Simulation summary

Calculations on a neutral Sb-on-Ca antisite (9-fold site) in Ca₃Cu₂Mn₂Sb₄ in No. 164 (relative to the pure elements, supercell of 33 atoms) with GGA-PBEsol yield a defect formation enthalpy ΔHf of 3.33 eV.